Calculations on the RhCp(cod)/NH₃ thermal ALD process for Rh on Rh(100) (doses: 10 Pa for 2 s then 100 Pa for 10 s, with 5 s purges, cod: 1,5-cyclooctadiene) with a mean-field microkinetic model on optB88-vdW//rev-vdW-DF2 (worse than guessing on published processes) (remark: this model missed its lab check; the model has no sink for the precursor's carbon, so any that stays limits growth; saturation is unsure, as dense layers rebuild the surface; no growth of Rh, with solid C favoured; that may be false, as this functional puts deposition too far uphill) yield a net growth per cycle (GPC) of Rh at 100 °C of 0.00 atoms/nm², a net growth per cycle (GPC) of Rh at 200 °C of 0.00 atoms/nm², a net growth per cycle (GPC) of Rh at 300 °C of 0.00 atoms/nm² and a net growth per cycle (GPC) of Rh at 400 °C of 0.00 atoms/nm².